* tetragonal Y3Sc2Mg (P4/mmm, #123): r2SCAN heat of formation 0.02 eV atom⁻¹
* monoclinic Tl3LaTm2Se6 (C2/m, #12): r²SCAN+rVV10 electron band mass 0.79 mₑ
* VZn7 (Fm-3m): r2SCAN modulus of elasticity in shear 39.5 GPa, elastic modulus 103 GPa, Poisson ratio 0.30, D_calc 7.44 g/cm³, bulk modulus (K) 87.6 GPa, A^U 1.1
* monoclinic C16H12Cl2OS (P21, #4): r²SCAN+rVV10 per-atom electron population of the occupied C(2p) states 2.8, band center ε_2p − E_VBM of occupied C states -5.68 eV, per-atom electron population of the occupied H(1s) states 0.7, band center ε_1s − E_VBM of occupied H states -6.51 eV, per-atom electron population of the occupied O(2p) states 4.6, band center ε_2p − E_VBM of occupied O states -3.89 eV
* hexagonal ZrMnAs (P-62m, #189): r2SCAN cell volume per atom 16.7 A^3/atom
* monoclinic W5Mo7 (P2/m, #10): r2SCAN Im ε_inter at ħω = 3 eV 24, Im ε_inter at ħω = 5 eV 27
* rhombohedral CaSc3Pd8 (R3m, #160): r2SCAN mean Bader charge on calcium atoms 1.35 e, mean Bader charge on scandium atoms 1.60 e, mean Bader charge on palladium atoms -0.77 e
* monoclinic Bi12NiO20 (C2, #5): r²SCAN+U per-atom electron population of the occupied O(2p) states 5.0, band center ε_2p − E_VBM of occupied O states -2.55 eV
* monoclinic CaTiF5 (C2/c, #15): r²SCAN+U shifted to the HSE06 gap direct-transition absorption onset at α = 1 × 10⁴ cm⁻¹ 5.67 eV, calculated absorption onset relative to the band gap 2.34 eV, direct-transition absorption onset at α = 10 × 10⁴ cm⁻¹ 8.11 eV, linear absorption coefficient (direct transitions, 589 nm) 0.00 per μm, ideal solar cell efficiency η (thickness L = 0.5 μm, direct absorption) 0.1 %
* tetragonal CrMn5Fe2 (I4/mmm, #139): r2SCAN real dielectric function ε_1(633 nm) -0.94, ε″(633 nm) 32
* Pd14AuSb (Amm2): r2SCAN principal EFG component V_zz at the Sb site 9.62 ×10²¹ V/m², η of the EFG at Sb 0.20, magnitude of the Sb quadrupole coupling constant 126 MHz, max. NQR freq. (Sb) 37.6 MHz
* hexagonal Mg3Ag (P63cm, #185): r2SCAN ρλ figure of merit along the worst transport axis 17.0 ×10⁻¹⁶ Ω m²